DFT results

We ran r²SCAN on tetragonal Cu2HgSnS4 (I-42m, no. 121) and found that its formation energy is -0.39 eV atom⁻¹.
When monoclinic AgS (C2/m, no. 12) is calculated with r2SCAN+rVV10, the V/N is 20.7 Å³ per atom.
We ran r²SCAN on the monoclinic Pb2ScSbO6(11-3) surface (C2/c, no. 15) and found that its surface energy is 1.00 J/m^2.
We ran AMSET without the carriers' screening of phonons (r2SCAN's bands fitted to HSE06's, with spin-orbit coupling) on orthorhombic ordered MgTe0.75Se0.25 (Pmm2, no. 25) (temperature: 600, bands: hse06, carriers: holes, doping: 19) and found that its S (AMSET, p = 10¹⁹ cm⁻³, T = 600 K) is 418 μV/K, its peak thermoelectric power factor (PF) for holes calculated with AMSET at 600 K is 4.2 μW/(cm K²), its maximum p-type power factor along the best axis at 600 K from AMSET is 7.1 μW/(cm K²), its thermoelectric power factor (PF) anisotropy ratio, best/worst axis, with hole doping optimized for the best axis (AMSET, T = 600 K) is 3.5 and its dimensionless figure of merit at 600 K, optimized over hole concentration, for an assumed phonon thermal conductivity is 0.22.
When tetragonal MgMnTe2 (P-4m2, no. 115) is calculated with r2SCAN+rVV10, the largest local moment is 4.36 Bohr magnetons, the magnetization is 0.00 T and the ferromagnetic stabilization energy relative to the lowest competing magnetic order is -59 meV per magnetic atom.
We ran r2SCAN+U on Li4Ni(AsO4)2 (P21/c) (remark: the magnetic order is undecided) and found that its net magnetic moment μ is 0.13 μB per atom.
We ran r²SCAN on orthorhombic BaSbTe3 (P212121, no. 19) and found that its optical dielectric constant is 18.23.
We ran r²SCAN on the monoclinic Au2AsP2(001) surface (C2/m, no. 12) and found that its surface energy is 0.83 J/m^2.